First-principles data

Task: estimate the DFT (r2SCAN) result for Au2K2S4Sn (space group C222).
Answer: shear modulus 5 GPa and Young's modulus 14 GPa

Task: estimate the DFT (r2SCAN) result for hexagonal MnNiGe (space group P63/mmc).
Answer: shear modulus 67 GPa and Young's modulus 173 GPa

Task: estimate the DFT (r2SCAN) result for NiBe7C2 (space group I4/mmm) (no spin).
Answer: shear modulus 151 GPa and Young's modulus 353 GPa

Q: What does r2SCAN+rVV10 give for Fe2RbTe3 (space group Cmcm)?
A: The shear modulus is 10 GPa and the Young's modulus is 26 GPa.

Task: estimate the r2SCAN+rVV10 result for RbCo2GeO6 (space group P312).
Answer: shear modulus 38 GPa and Young's modulus 99 GPa

Task: estimate the DFT-PBE result for SbTi3 (space group I4/mcm).
Answer: shear modulus 54 GPa and Young's modulus 139 GPa

Q: What does DFT-PBE give for tetragonal OSZr?
A: The shear modulus is 86 GPa and the Young's modulus is 221 GPa.

Q: What does DFT (r2SCAN) give for LuNiSi3 (space group Cmmm)?
A: The shear modulus is 93 GPa and the Young's modulus is 226 GPa.